surface-bound SiH3 on silicon-terminated Mo3Si(110)
functional: optB88-vdW//rev-vdW-DF2
remark: the same calculation in rev-vdW-DF2 missed its lab check
formation energy referenced to gas-phase SiH4 and H2: -0.98 eV

peroxide O-O bond arising from self-trapping of holes (net charge +2) in amorphous In-Ga-Zn-O with [In]:[Ga]:[Zn] = 1:3:6, on atoms within a few Å of an O site at the top of the valence band, originally bonded to Zn at 1.96 Å, Zn at 1.96 Å, Zn at 2.02 Å, Zn at 2.04 Å, Fermi level at the conduction band minimum, against the perfect film
functional: HISS
remark: a learned potential made the glass; not checked against measurements, and a related check on crystals missed; one site in one model
E^f (q = +2): 4.29 eV

interstitial O2 in amorphous In-Ga-O (In:Ga = 3:1), at a site beside a void where it rests at charge 0 as a triplet O2 molecule, with O bonded to In at 2.57 Å, and O bonded to In at 2.47 Å, Fermi level at the conduction band minimum, against O2 gas
functional: HSE06 (relaxed in HSE06)
remark: a learned potential made the glass; not checked against measurements, and a related check on crystals missed; without dispersion; one site in one model
E^f (q = 0): 1.68 eV
E^f (q = -1): 0.92 eV
E^f (q = -2): 0.37 eV

CH3CH(CH3)O* on Ir(111)
functional: r²SCAN+rVV10//rev-vdW-DF2
remark: the same calculation in rev-vdW-DF2 missed its lab check
ΔE_form with CH4, H2O and H2 gases as the energy reference: 1.86 eV

substitutional nitrogen impurity (N_O) in low-density (4.75 g cm⁻³) amorphous InGaZnO4, averaged over sites, Fermi level at EC, chemical potentials from ½N2 and ½O2
functional: r²SCAN
remark: a learned potential made the glass; not checked against measurements, and a related check on crystals missed
E^f (q = +1): 5.64 eV
E^f (q = -1): 4.09 eV

surface-bound Mo(OH) on silicon-terminated Mo5Si3(110)
functional: rev-vdW-DF2
remark: this method missed its lab check
formation energy relative to Mo(s), H2O(g) and H2(g): -0.07 eV

atomic N adsorbed on Si-terminated ZrSi2(021) (axes c < a < b)
functional: rev-vdW-DF2
remark: this method missed its lab check
formation energy referenced to gas-phase NH3 and H2: -0.39 eV

B2/t-WSi2(112) (Si-terminated)
functional: rev-vdW-DF2
remark: this method missed its lab check
formation energy referenced to gas-phase BH3 and H2: -1.21 eV

Ru(PF3) adsorbed on the Ru(0001) surface precovered with 5.9 × 10^14 P atoms/cm², surface cell area 1.02 nm²
functional: r²SCAN+rVV10//rev-vdW-DF2
remark: the same calculation in rev-vdW-DF2 missed its lab check on clean surfaces; the surface itself rearranges
formation energy relative to Ru(s), HF(g), PH3(g) and H2(g): -3.07 eV

surface-bound CH3CC on IrSi (011) in the b < a < c axis setting, Si-terminated
functional: optB88-vdW//rev-vdW-DF2
remark: the same calculation in rev-vdW-DF2 missed its lab check
formation energy referenced to gas-phase CH4 and H2: 3.62 eV

SiCl2OC(CH3)(CHC(CH3)(O)) adsorbed on Ru/Si-terminated CsCl-type RuSi(110)
functional: optB88-vdW//rev-vdW-DF2
remark: the same calculation in rev-vdW-DF2 missed its lab check
formation energy relative to CH4(g), H2O(g), SiH4(g), HCl(g) and H2(g): 1.00 eV

O_i defect in amorphous In-Ga-Zn oxide, cation ratio In:Ga:Zn = 3:1:1, site hosting a peroxide (O₂²⁻) unit at defect charge 0, one O lying 2.19 and 2.25 Å from two In, the other 2.05 Å from Zn and 2.23 Å from In, electron chemical potential at the CBM, ½O2 reference state
functional: r²SCAN
remark: a learned potential made the glass; not checked against measurements, and a related check on crystals missed; one site in one model; includes a lasting rearrangement of the glass
E^f (q = -2): -0.33 eV